Task: estimate the r2SCAN+rVV10 result for Ni<sub>2</sub>AuAgSn<sub>4</sub> (#12).
Answer: computed energy band gap 0.00 eV

Task: estimate the PBEsol result for Au<sub>2</sub>In<sub>2</sub>SnBi (#160).
Answer: computed energy band gap 0.00 eV